formula, space group, method, axial strain ε_a (%) at a volume strain of 1%, Δb/b (%) per 1% ΔV/V, axial strain ε_c (%) at a volume strain of 1%
MgTi2O2(PO4)2, No. 14, DFT-r2SCAN, 0.19, 0.43, 0.49